DFT results

YTi₂BiO₆ (I4mm, No. 107) was studied in WC, where its electronic DOS in a window of about ±0.2 eV centered on the Fermi energy equals 0.250 states/eV per atom, its spin polarisation near the Fermi level equals 74.97 % and its maximum local spin moment equals 0.795 Bohr magnetons.
Within PET-OMat-S (machine-learned potential), Cr₂TaNbC₄ (R3m, No. 160) (R3m ordering, 30% unlike pairs) is found to have a bulk modulus B of 239 GPa.
CdAlNO (Pmc2₁, No. 26) (same cell size and shape as ZnAlNO) was studied in DFT-HSE06, where its average electron effective mass equals 0.29 mₑ.
LaIn₂ (Cmmm, No. 65) was studied in r2SCAN+SOC, where its electronic DOS in a window of about ±0.4 eV centered on the Fermi energy equals 0.520 states/eV per atom.
Within HSE12, Sr2Ag2PSb (P-6m2) (remark: without LO-TO splitting) is found to have a highest phonon wavenumber at q = 0 (without LO–TO splitting) of 192 cm-1.
MnWC2 (P63/mmc) (on the lattice of MnWN2) was studied in DFT-HSE06, where its electronic DOS in a window of about ±0.2 eV centered on the Fermi energy equals 0.142 states/eV per atom and its maximum local spin moment equals 3.003 Bohr magnetons.
SmCoGa (P4/nmm) was studied in DFT-PBEsol, where its magnetic moment equals 2.0 μB/atom.
Pt₆GeSi₂ (Cmmm, No. 65) was studied in SCAN, where its electronic DOS in a window of about ±0.4 eV centered on the Fermi energy equals 0.260 states/eV per atom.
Within MACE-MPA-0 (machine-learned potential), In₂AlSb₃ (I4/mmm, No. 139) (-1.5% axial strain in the [110] direction) is found to have a volume of 27 Å³ per atom.
1:2 ordered perovskite barium cobalt niobate was studied in DFT-r2SCAN, where its volume equals 14 Å³ per atom.
Within PBEsol+D3(BJ), Be2Cl3I (Cm) is found to have a heat of formation of -1.3 eV/atom.
Within SevenNet-0 (machine-learned potential), Cs₄RbAuO₂Te (P4/mmm, No. 123) (same cell size and shape as Cs₄RbAuO₂Se) is found to have an elastic stiffness constant C44 of 5.54 GPa, a Poisson's ratio from the Hill-averaged bulk and shear moduli of 0.323, a speed of sound (longitudinal, polycrystalline) of 2.417 km/s, a transverse acoustic velocity vT in polycrystalline form of 1.237 km/s and a θD from elastic constants of 122.7 K.
KHf₂Cl₆ (P3̄1m, No. 162) was studied in DFT-PBEsol, where its heat of formation equals -1.6 eV/atom.
L12 Pt3Ag (Pm-3m) (+2.25% uniaxial strain along [111]) was studied in DFT (LDA), where its calculated Eg equals 0.0 eV.
Within DFT-PBEsol, Cu₂B₂S₃Se (Pc, No. 7) is found to have a median optical transition energy of 4.945 eV.
NbMoAlC (P3̄m1, No. 164) was studied in r2SCAN+SOC, where its electronic DOS in a window of about ±0.2 eV centered on the Fermi energy equals 0.368 states/eV per atom.
Within DFT-HSE06, BaCa3Se4 (Cmmm) is found to have a volume of 29 Å³ per atom.
Within DFT-r2SCAN, ZrAuSn (P6₃/mmc, No. 194) is found to have a volume of 21 Å³ per atom.
ordered Ta₀.₂₅Nb₀.₇₅C (Pm3̄m, No. 221) was studied in DFT (LDA), where its volume equals 11 Å³ per atom.
Nb₃B₂ (P4/mbm, No. 127) ((001) plane strained biaxially by +1.2%) was studied in MACE-MPA-0 (machine-learned potential), where its volume equals 13 Å³ per atom.
Within DFT-PBEsol, AgCuHgGeTe₄ (Ama2, No. 40) is found to have a heat of formation of 0.0 eV/atom.
C₃H₉ClSi (P2₁/m, No. 11) ((100) plane strained biaxially by +1%) was studied in r2SCAN+D3(BJ), where its average electron effective mass equals 0.54 mₑ.
Within PET-OMat-S (machine-learned potential), Fe₃MnCo₂Ni₆ (Pm, No. 6) is found to have a Voigt–Reuss–Hill shear modulus of 72.76 GPa, a VRH-averaged elastic modulus E of 191.0 GPa, a Poisson's ratio from the Hill-averaged bulk and shear moduli of 0.312, a speed of sound (longitudinal, polycrystalline) of 5.589 km/s, a transverse acoustic velocity vT in polycrystalline form of 2.919 km/s and a θD from elastic constants of 434.2 K.
Within r2SCAN+D3(BJ), β-GaSe (P63/mmc) (-1% uniaxial strain along [0001]) is found to have a photon energy at which the absorption coefficient reaches 10 μm⁻¹ of 3.127 eV, a 589 nm reflectivity of 24.99 %, a refractive index at a wavelength of 589 nm of 2.998, a k (589 nm) of 0.049, a refractive index at a wavelength of 193 nm of 1.846 and a k (193 nm) of 2.028. As measured, unstrained GaSe (phase not stated) has a refractive index of 3 (at 514 nm, coarsely rounded value).
Within DFT-r2SCAN, Cu3AsSe4 (Fmm2) is found to have a cell length a of 7.869 angstrom, a length of lattice vector b of 7.870 angstrom, a c of 11.07 angstrom, a density of 5.636 g/cm³ and a mean distance to the closest neighbouring atom of 2.393 angstrom. Experimentally, Cu3AsSe4 (sphalerite) has a density of 5.61 g/cm³ (experimental).
Within HSEsol, SrY₂S₃ (P3̄m1, No. 164) (initial structure: P3̄m1, variant 1) is found to have an electronic DOS in a window of about ±0.4 eV centered on the Fermi energy of 0.293 states/eV per atom.
C₆H₁₂N₂PdS₄ (P1̄, No. 2) ((100) plane strained biaxially by -1%) was studied in r2SCAN+D3(BJ), where its orientationally averaged effective hole mass (harmonic average) equals 2.459 mₑ, its ΔE vs. the undeformed cell equals 0.135 meV per atom and its average of the two in-plane principal stresses (tension taken as positive) equals -0.213 GPa.
LaPd6Bi (P4/mmm) was studied in WC, where its electronic DOS in a window of about ±0.2 eV centered on the Fermi energy equals 0.301 states/eV per atom.
Within MACE-MPA-0 (machine-learned potential), FePdNi (C2/m) is found to have a Voigt–Reuss–Hill shear modulus of 70.33 GPa, a VRH-averaged elastic modulus E of 186.4 GPa, a Poisson's ratio from the Hill-averaged bulk and shear moduli of 0.326, a speed of sound (longitudinal, polycrystalline) of 5.374 km/s, a transverse acoustic velocity vT in polycrystalline form of 2.733 km/s and a θD from elastic constants of 387.9 K.
Within PET-MAD-S 1.6 (machine-learned potential), Sn₂C₁₁Si (R3m, No. 160) is found to have a lowest zone-center optical phonon frequency (negative if imaginary) of 45.15 cm-1.
Within DFT-PBEsol, MnFe5Co6 (Cmmm) (remark: doubtful) is found to have an electronic DOS in a window of about ±0.4 eV centered on the Fermi energy of 1.354 states/eV per atom, a spin polarisation near the Fermi level of -9.03 % and a maximum local spin moment of 2.261 Bohr magnetons.
Within PBEsol+DMFT, FeCu₂Pt₂Pd₄ (Imm2, No. 44) is found to have a largest paramagnetic-state d-shell local moment at long times of 2.905 Bohr magnetons and a maximum instantaneous local moment of a d shell of 3.037 Bohr magnetons.